Calculated properties

Q: What does r2SCAN+rVV10 give for the reaction S-S + H2O → S-OH + H-S of one molecule with one S-S bond in GeS2 in non-crystalline form (at one 2.06 Å bond picked for a low transition state, with the attacked S bonded to 1 S and 1 Ge, and the leaving S to 1 S and 1 Ge at an angle of 106° to the bond, in the product) (remark: a learned potential made the glass)?
A: The Bader charge on the attacked S atom is 0.24 e, the Bader charge of the leaving sulfur is -0.29 e, the AIM charge on the oxygen atom from the reactant molecule is -1.17 e and the AIM charge on the hydrogen atom being transferred is 0.00 e.